the arsenic vacancy with 2 added fluorine atoms near the interface of Al2O3 on As-terminated GaAs(001) (0.7 Å into the GaAs from interface 1, the upper As-terminated (001) face of GaAs against Al2O3) was studied in HISS (remark: one site in one model; includes a wider rearrangement of the stack; the defect moves or rebonds away from this site; not checked against measurements), where its total binding energy with respect to 2 isolated F atoms (positive = stable), with the charge state held at -1 equals 11.63 eV, its energy to remove 2 F atoms to the free-atom limit, Fermi level at the GaAs midgap equals 12.27 eV and its binding energy w.r.t. 2 gas-phase F atoms (positive when bound), Fermi level at the conduction band edge of GaAs equals 11.63 eV.
an O-vacancy–2F complex near the interface of an Al2O3 overlayer on Ge(001) (0.4 Å into the amorphous Al2O3 from interface 1, the upper (001) face of Ge against Al2O3) was studied in HISS (remark: one site in one model; not checked against measurements), where its total binding energy with respect to 2 isolated F atoms (positive = stable), with the charge state held at 0 equals 8.83 eV, its energy gained on binding 2 isolated fluorine atoms, Fermi level at the VBM of Ge equals 8.83 eV, its energy released on binding 2 free F atoms, EF at mid-gap of Ge equals 8.83 eV and its binding energy of 2 F atoms with respect to free atoms, positive for bound, Fermi level at the Ge conduction-band edge equals 8.83 eV.
Within hybrid DFT (HSE06), V_O–2F complex near the interface of a-HfO2 on a-In2O3 (2.0 Å into the amorphous HfO2 from interface 1) (remark: one site in one model; a lower state of another sort isn't counted; a lower structure may be missing; its depth differs with its charge; not checked against measurements) is found to have an EB (positive = exothermic binding) from 2 atomic F, midgap EF in a-In2O3 of 6.30 eV and an Eb relative to 2 free F atoms (positive if bound), EF at the CBM of a-In2O3 of 8.33 eV.
an O-vacancy–2F complex near the interface of a Si4O5N2 overlayer on Si(001) (0.6 Å into the Si from interface 2) was studied in DFT (r2SCAN) (remark: one site in one model; a nearby site is lower; a lower state of another sort isn't counted; not checked against measurements), where its total binding energy with respect to 2 isolated F atoms (positive = stable), with the charge state held at 0 equals 9.44 eV, its energy gained on binding 2 isolated fluorine atoms, Fermi level at the VBM of Si equals 9.44 eV, its energy released on binding 2 free F atoms, EF at mid-gap of Si equals 9.44 eV and its binding energy of 2 F atoms with respect to free atoms, positive for bound, Fermi level at the Si conduction-band edge equals 9.44 eV.
Within hybrid DFT (HSE06), an O vacancy with added 2 F near the interface of La-doped HfO2/SiO2 on Si(001) (0.2 Å into the amorphous HfO2 from interface 2, the first interface of SiO2 with HfO2) (remark: one site in one model; not checked against measurements) is found to have a total binding energy with respect to 2 isolated F atoms (positive = stable), with the charge state held at 0 of 11.61 eV.
an N vacancy with added 2 F near the interface of Si3N4 on the polar faces of GaN (1.2 Å into the amorphous Si3N4 from interface 1, the Ga face, (0001), of GaN against Si3N4) was studied in DFT (r2SCAN) (remark: one site in one model; not checked against measurements), where its total binding energy with respect to 2 isolated F atoms (positive = stable), with the charge state held at +1 equals 10.51 eV, its energy released on binding 2 free F atoms, EF = E_VBM of GaN equals 10.02 eV, its energy to remove 2 F atoms to the free-atom limit, Fermi level at the GaN midgap equals 10.51 eV and its binding energy w.r.t. 2 gas-phase F atoms (positive when bound), Fermi level at the conduction band edge of GaN equals 10.22 eV.
Within HISS, the oxygen vacancy with 2 added fluorine atoms near the interface of Al2O3 deposited on 4H-SiC(0001) (0.8 Å into the amorphous Al2O3 from interface 1, the Si face, (0001), of 4H-SiC against Al2O3) (remark: one site in one model; includes a wider rearrangement of the stack; not checked against measurements) is found to have a total binding energy with respect to 2 isolated F atoms (positive = stable), with the charge state held at 0 of 11.23 eV, a binding energy (positive if bound) relative to 2 free F atoms (Fermi level at mid-gap of 4H-SiC) of 11.23 eV and a binding energy (positive if bound) relative to 2 free F atoms (Fermi level at the CBM of 4H-SiC) of 11.23 eV.